Calculated properties

## ordered Mg₀.₇₅Zn₀.₂₅Te₀.₂₅Se₀.₇₅ (P3m1)
r²SCAN+rVV10 results
V/N: 26.7 Å³/atom

## PbZr₂GeO₈ (I4̄2m)
r²SCAN results
G-modulus: 56 GPa
Young's modulus E: 153 GPa

## La₄MgAl₂O₁₀ (I4/mmm), NSP calculation
r²SCAN results
formation energy per atom: -3.50 eV/atom

## La2O2(CN2) (Cmce), (311) surface
r²SCAN results
semilocal ionization energy: 5.10 eV
electron affinity (semilocal DFT): 1.15 eV

## Ni2Te3Se (P63mc), (0001) surface, no spin
r²SCAN+rVV10 results
specific surface energy: 0.29 J m⁻²

## Y₄Ga₂O₉ (P2₁/c)
HSE results
calculated band gap Eg: 5.33 eV

## Sr₅Ru₃H₁₆ (Imm2)
r²SCAN results
magnetization M: 0.00 Bohr magnetons per atom

## Y7Ga16Sb (Cm)
r²SCAN results
magnetization M: 0.00 Bohr magnetons per atom